Calculated properties

## CuIn5Te8 (space group C2)
r2SCAN+rVV10 results
max. principal κL (300 K, BTE, r2SCAN): 2.87 W/(m·K)